First-principles data

Calculations on ZrGeTe4 (space group Cmc21) (at 600 K) with r2SCAN+rVV10 yield a κ-weighted median phonon group velocity for transport along the least conductive direction of 1.1 km/s and a median heat-carrier lifetime in the least thermally conductive direction of 36 ps.

Calculations on triclinic RbH3P2O6 (space group P-1) (300 K) with DFT (r2SCAN) yield a median speed of the phonons responsible for heat conduction along the easiest heat-flow direction of 1.3 km/s and a τ_median of heat carriers along the axis of largest κ of 1.5 ps.

With DFT (r2SCAN), we obtain for CaAlGeF (space group P4/nmm) (at 600 K) a κ-weighted median phonon group velocity for transport along the least conductive direction of 2.2 km/s and a median heat-carrier lifetime in the least thermally conductive direction of 6.9 ps.

Calculations on rhombohedral YBiTe3 (space group R3m) (600 K) with r2SCAN+rVV10 yield a median speed of the phonons responsible for heat conduction along the easiest heat-flow direction of 1.1 km/s and a τ_median of heat carriers along the axis of largest κ of 10 ps.

With r2SCAN+rVV10, we obtain for orthorhombic CsCeCuS3 (space group Cmcm) (600 K) a κ-weighted median phonon group velocity for transport along the least conductive direction of 1.4 km/s and a median heat-carrier lifetime in the least thermally conductive direction of 8.0 ps.

Calculations on rhombohedral BiAsTeSe2 (space group R3m) (300 K) with r2SCAN+rVV10 yield a median speed of the phonons responsible for heat conduction along the easiest heat-flow direction of 1.3 km/s and a τ_median of heat carriers along the axis of largest κ of 10 ps.

With r2SCAN+rVV10, we obtain for AuF2 (space group Immm) (at 300 K) a median speed of the phonons responsible for heat conduction along the easiest heat-flow direction of 3.6 km/s and a τ_median of heat carriers along the axis of largest κ of 6.4 ps.

Calculations on Sr2Bi2O2Te3 (space group C2/m) (at 600 K) with r2SCAN+rVV10 yield a κ-weighted median phonon group velocity for transport along the least conductive direction of 0.93 km/s and a median heat-carrier lifetime in the least thermally conductive direction of 7.4 ps.

Calculations on orthorhombic chromium antimony trisulfide (space group Pnma) (600 K) with r2SCAN+rVV10 yield a κ-weighted median phonon group velocity for transport along the least conductive direction of 1.6 km/s and a median heat-carrier lifetime in the least thermally conductive direction of 11 ps.

With r2SCAN+rVV10, we obtain for 6H-cadmium iodide (space group P3m1) (300 K) a median speed of the phonons responsible for heat conduction along the easiest heat-flow direction of 1.2 km/s and a τ_median of heat carriers along the axis of largest κ of 6.0 ps.

With DFT (r2SCAN), we obtain for rhombohedral Sr4N2HBr (space group R-3m) (300 K) a median speed of the phonons responsible for heat conduction along the easiest heat-flow direction of 1.7 km/s and a τ_median of heat carriers along the axis of largest κ of 6.8 ps.

Calculations on VPd2 (space group Immm) (at 600 K) with DFT (r2SCAN) yield a κ-weighted median phonon group velocity for transport along the least conductive direction of 2.0 km/s and a median heat-carrier lifetime in the least thermally conductive direction of 3.6 ps.

Calculations on rhombohedral zirconium diselenide (space group R-3m) (300 K) with r2SCAN+rVV10 yield a median speed of the phonons responsible for heat conduction along the easiest heat-flow direction of 2.4 km/s and a τ_median of heat carriers along the axis of largest κ of 17 ps.

Calculations on CaIr(BO3)2 (space group R-3) (at 600 K) with DFT (r2SCAN) yield a median speed of the phonons responsible for heat conduction along the easiest heat-flow direction of 2.7 km/s and a τ_median of heat carriers along the axis of largest κ of 4.9 ps.

Calculations on triclinic Cu3Nb2O8 (space group P-1) (300 K) with DFT (r2SCAN) yield a κ-weighted median phonon group velocity for transport along the least conductive direction of 1.7 km/s and a median heat-carrier lifetime in the least thermally conductive direction of 13 ps.

Calculations on tetragonal Y2CuZnAs2O2 (space group P-4m2) (300 K) with DFT (r2SCAN) yield a κ-weighted median phonon group velocity for transport along the least conductive direction of 2.0 km/s and a median heat-carrier lifetime in the least thermally conductive direction of 30 ps.

With r2SCAN+U, we obtain for monoclinic BaCo3O6 (space group C2/m) (300 K) a median speed of the phonons responsible for heat conduction along the easiest heat-flow direction of 3.8 km/s and a τ_median of heat carriers along the axis of largest κ of 6.3 ps.

Calculations on MnRhTeO6 (space group P-31c) (at 600 K) with r2SCAN+U yield a κ-weighted median phonon group velocity for transport along the least conductive direction of 1.9 km/s and a median heat-carrier lifetime in the least thermally conductive direction of 6.1 ps.

With r2SCAN+rVV10, we obtain for BiZnO2F (space group P4mm) (at 300 K) a median speed of the phonons responsible for heat conduction along the easiest heat-flow direction of 1.9 km/s and a τ_median of heat carriers along the axis of largest κ of 6.3 ps.

Calculations on hexagonal germanium dioxide (300 K) with DFT (r2SCAN) yield a median speed of the phonons responsible for heat conduction along the easiest heat-flow direction of 2.3 km/s and a τ_median of heat carriers along the axis of largest κ of 12 ps.

With r2SCAN+rVV10, we obtain for B2S2O9 (space group C2) (at 300 K) a median speed of the phonons responsible for heat conduction along the easiest heat-flow direction of 3.0 km/s and a τ_median of heat carriers along the axis of largest κ of 6.2 ps.

With DFT (r2SCAN), we obtain for trigonal Na2GeTeO6 (space group P-31c) (300 K) a κ-weighted median phonon group velocity for transport along the least conductive direction of 2.1 km/s and a median heat-carrier lifetime in the least thermally conductive direction of 11 ps.

Calculations on orthorhombic strontium thioaluminate (space group Fddd) (600 K) with DFT (r2SCAN) yield a κ-weighted median phonon group velocity for transport along the least conductive direction of 2.1 km/s and a median heat-carrier lifetime in the least thermally conductive direction of 9.3 ps.

Calculations on hexagonal SnSeS (space group P63mc) (300 K) with r2SCAN+rVV10 yield a κ-weighted median phonon group velocity for transport along the least conductive direction of 1.4 km/s and a median heat-carrier lifetime in the least thermally conductive direction of 51 ps.